DFT-PBEsol predicts that GaGe₂Sb (I-42d) (P = 6 GPa) has a lowest optical phonon at the zone centre (negative if imaginary) of 37.23 cm⁻¹. DFT-PBEsol gives NbMn₄Cd (F-43m) (constrained to the NbMn₄In lattice) a lowest optical phonon at the zone centre (negative if imaginary) of 121.2 cm⁻¹. r2SCAN+D3(BJ) predicts that Ga₇AlS₈ (P3m1) (+0.5% [11-20] uniaxial strain) has a mean transverse strain of -0.114 %. Experiment gives CoNi3 (Fm-3m) an ordered moment of 1.9 μB (for Co, neutron diffraction). DFT-PBEsol gives CoNi₃ (I4/mmm) an elastic constant C12 of 189.1 GPa, an elastic constant C13 of 185.1 GPa, an elastic constant C33 of 331.2 GPa, an elastic constant C44 of 163.3 GPa, a largest spin moment on one atom of 1.734 μB and a Poisson's ratio (Hill average) of 0.284.